First-principles data

* bare Cu(110) slab, surface Cu atom (bonded to 11 Cu; 1.1 Å below the surface's top heavy atom; one of 12 alike): r²SCAN ΔSCF on r²SCAN+rVV10 geometries binding energy Eb of the copper 2p3/2 level with respect to the Fermi energy after calibration to one experimental line 932.71 eV, Cu 2p3/2 binding energy shift relative to the substrate peak -0.09 eV, initial-state component of the Cu 2p3/2 binding energy shift with respect to the substrate line -0.10 eV, screening component of the substrate-referenced copper 2p3/2 binding-energy shift 0.01 eV